Computed values

crystal; symmetry; case; functional; remark; result
La6Co2Pd; P-31m; P-31m order with 67% unlike pairs; DFT (r2SCAN); -; density of states within about 0.4 eV of the Fermi energy 1.013 states/eV per atom
ScNi3Ga2; P63/mmc, no. 194; uniaxial strain ∥ [0001]: -1%; hybrid DFT (HSE06); -; "density of states within about 0.4 eV of the Fermi energy 0.338 states/eV per atom; strain energy 0.581 meV/atom; longitudinal stress in uniaxial tension (+) or compression (−) -1.620 GPa"
CaTi2O4; Cmcm, no. 63; [100], [001] shear strain component = +1.5%; DFT (PBEsol); -; "density of states within about 0.4 eV of the Fermi energy 0.419 states/eV per atom; strain energy 0.723 meV/atom; τ_shear 1.463 GPa"
Ba3Bi2Se7; I4/mmm, no. 139; -; DFT-LDA; -; density of states within about 0.4 eV of the Fermi energy 0.634 states/eV per atom
C18H12CuS12; P-1, no. 2; -0.75% (010) biaxial strain; r2SCAN+D3(BJ); -; "density of states within about 0.4 eV of the Fermi energy 0.136 states/eV per atom; strain energy 0.170 meV/atom; half-trace of the in-plane stress tensor (compression negative) -0.274 GPa"
Ti2Pt3S3Se7; P3m1, no. 156; [11-20], [1-100] shear strain component = +5.4%; GFN1-xTB (tight binding); -; density of states within about 0.4 eV of the Fermi energy 0.858 states/eV per atom
IrAlO4; I41md, no. 109; -; DFT (r2SCAN); -; density of states within about 0.4 eV of the Fermi energy 0.297 states/eV per atom
BaMg6Ag4; P-6m2, no. 187; [11-20], [0001] shear strain component = +2.25%; DFT (PBEsol); -; "density of states within about 0.4 eV of the Fermi energy 0.541 states/eV per atom; strain energy 0.489 meV/atom; τ_shear 0.346 GPa"
PuFe2; P63/mmc, no. 194; -; DFT (r2SCAN); doubtful: the cells may be in different spin or electronic states, so their differences needn't come from the stated change; density of states within about 0.4 eV of the Fermi energy 2.154 states/eV per atom
TiNb2MoS8; Imm2, no. 44; same cell size and shape as ZrNb2MoS8; rev-vdW-DF2; -; density of states within about 0.4 eV of the Fermi energy 0.675 states/eV per atom
BaAlAsPO8; P3m1, no. 156; [1-100], [0001] shear strain component = +1.8%; r2SCAN+D4; -; density of states within about 0.4 eV of the Fermi energy 0.527 states/eV per atom
FeCo6Pt7; C2/m, no. 12; +3% (001) biaxial strain, out-of-plane dimension fixed; DFT (PBEsol); -; "density of states within about 0.4 eV of the Fermi energy 1.167 states/eV per atom; spin polarization around the Fermi energy -60.11 %; maximum atom-resolved spin moment 3.033 Bohr magnetons; half-trace of the in-plane stress tensor (compression negative) 14.12 GPa"
HfMoZr4N6; Pm; -1.2% uniaxial strain along [001]; DFT (PBEsol); -; "density of states within about 0.4 eV of the Fermi energy 0.337 states/eV per atom; strain energy 1.660 meV/atom; longitudinal stress in uniaxial tension (+) or compression (−) -3.866 GPa"
U2Co3Al; P63/mmc, no. 194; -; optB86b-vdW; -; density of states within about 0.4 eV of the Fermi energy 1.584 states/eV per atom
TaWSi4; P4/nmm; -; v2-sregTM; -; density of states within about 0.4 eV of the Fermi energy 0.209 states/eV per atom
Si8Ge3C3Sn2; Pm, no. 6; pressure: 1.5 GPa; DFT (r2SCAN); -; density of states within about 0.4 eV of the Fermi energy 0.098 states/eV per atom